r²SCAN+U gives BaMo2(PO4)3 (R-3c) a quadrupole coupling size (Mo) of 3.31 MHz, a highest NQR line (Mo) of 0.953 MHz, a field gradient Vzz (P) of -0.70 ×10²¹ V/m² and a field gradient's asymmetry (P) of 0.52.